First-principles data

compound	space group	method	remark	total magnetic moment per atom [Bohr magnetons per atom]
Hf8C3N2	C2/m	DFT (r2SCAN)	-	0.00
Li₂VF₆	P1̄, no. 2	r2SCAN+rVV10	the magnetic order is undecided	0.11
Mg₂HgCdSe₄	I4̄2m, no. 121	r2SCAN+rVV10	-	0.00
Mg₈Co₃Mn₃O₁₆	C2/m, no. 12	r2SCAN+U	-	0.27
InHf₂SbS₆	P3̄1m, no. 162	DFT (r2SCAN)	-	0.00
ScZrMnAl2Si	Cmc21	DFT (r2SCAN)	-	0.00
CoScTe	F4̄3m, no. 216	DFT (r2SCAN)	-	0.00
In₃AsTe₃	Cm, no. 8	r2SCANh	-	0.00
alpha-MoO₃	-	HSE06+D3	-	0.00
RbBe₂I₅	P31m, no. 157	r2SCAN+rVV10	-	0.00
Zr₁₉Te₂₀	R3m, no. 160	DFT (r2SCAN)	-	0.00
CaSi2Se5	Cmce	DFT (r2SCAN)	-	0.00